Simulation summary

Calculations on RuIn3 (P42/mnm) (+1.6% uniaxial strain along [110]) with MACE-MPA-0 (machine-learned potential) yield a volume of 22.9 Å³/atom.